DFT results

| Crystal | Symmetry | Method | Remark | ΔE_mix vs. P2/m Mg₃Y₄Co₂ and P2/m Mg₃Lu₄Co₂ [meV/atom] |
|---|---|---|---|---|
| Co₂Lu₂Mg₃Y₂ | P2/m, #10 | AM05 | doubtful: it includes the strain energy of another functional's geometry | 8.202 |
| Mg3Y3LuCo2 | Pm | OFR2 | doubtful: it includes the strain energy of another functional's geometry | -1.149 |